Simulation summary

DFT-PBE run on orthorhombic nickel monosilicide (NiSi) (space group Pmmn) finished: density of states within about 0.2 eV of the Fermi level = 0.291 states/eV per atom, mean Fermi velocity = 5.740 10⁵ m/s, shear modulus (Hill average) = 65.41 GPa, Young's modulus (Hill average) = 174.0 GPa, energy relative to the P213 structure = -52.28 meV/atom, Poisson's ratio (Hill average) = 0.330 [measured: NiSi (Pnma): Young's modulus = 132 GPa (average in polycrystalline thin film)]
HSE06@PBE run on monoclinic lithium iridate (Li2IrO3) (space group C2/m), +3% [001] uniaxial strain, lateral dimensions fixed (remark: doubtful: the step to a band edge, which was taken from another method's bands, may not hold here) finished: calculated band gap = 1.7 eV